Simulation summary

At the RPBE//r2SCAN+rVV10 level, the reaction La-O-H* + GaMe3 → La-O-GaMe2* + CH4 (next cycle's ligand exchange; following O-H* + LaCp3 → O-La(C5H5)2* + CpH and then O-La(C5H5)2* + H2O → O-La(C5H5)(OH)* + CpH and then O-La(C5H5)(OH)* + H2O → O-La(OH)2* + CpH; the grafted La is bonded to two O and two OH of the surface) on OH-terminated α-cristobalite SiO2(101) with 4.9 OH nm⁻² as single silanols (A_cell = 1.63 nm²) (remark: not checked against measurements; the starting surface has a lower form) shows an initial-state adsorption energy ΔE_ads (negative if energetically favourable) of -0.27 eV, a reaction energy with reactants and products at infinite separation of -0.60 eV, a reaction energy ΔE at the best site sampled, with reactants and products at infinite separation of -0.73 eV, a pre-desorption reaction energy E_rxn (vs. separated reactants) of -0.55 eV and a desorption energy of the gas-phase product of -0.04 eV.